Compound	Case	Functional	Remark	Ground-state-site segregation energy from an interstitial site in bulk TiSi2 (negative if energetically favourable) [eV]
N interstitial at the (101) twin boundary of C54-type TiSi2	0.80 nm² of boundary area per solute atom, cell axes in order of increasing length a, b, c	RPBE	not checked against measurements	-0.38